Calculated properties

1. Mg$_{2}$MnN$_{2}$ in No. 12, neutral Mn vacancy defect: r2SCAN+rVV10 vacancy-induced change in total magnetic moment 3 μ_B
2. Y14Ag2IrO14I19 in P-1: r2SCAN theoretical band-gap energy 0.60 eV
3. V15TlS2 in I4/mmm: r2SCAN volumetric mass density 6.47 g/cm3, cohesive energy 4.56 eV/atom, total DOS at the Fermi energy 1.031 per eV per atom
4. Y$_{2}$Pt$_{4}$GaPb in No. 164: PBEsol volume 19.5 A^3/atom
5. Pb$_{3}$Hf$_{2}$O$_{10}$ in No. 60, (510) surface: r2SCAN γ$_{surf}$ 1.18 J/m²
6. CuBS$_{2}$ in No. 26: r2SCAN magnetization M 0.00 μ_B/atom
7. Nb$_{3}$Fe$_{3}$Si$_{2}$ in No. 166: r2SCAN volumetric mass density 7.46 g/cm3, E$_{compound}$ − E$_{competing}$ phases 136 meV per atom, cohesive energy 5.67 eV/atom, total DOS at the Fermi energy 0.58 per eV per atom
8. Mg3Cd5O8 in R-3m: the study of doping limits (r2SCAN, against HSE06's band edges) p-type Fermi level limit above E$_{v}$ 0.07 eV, upper limit of the Fermi level under n-type doping, measured down from the CBM -0.70 eV